DFT results

compound & space group & method & average phonon frequency [cm-1] & Debye temperature from the first moment of the phonon density of states [K] & widest phononic band gap [cm-1] & vibrational zero-point energy [meV atom⁻¹] & c_v at 298 K [kJ/(kg K)] \\
\hline
Zn₂EuAs₂ & P3̄m1 & r²SCAN & 132 & 254 & 16 & 24.6 & 0.277 \\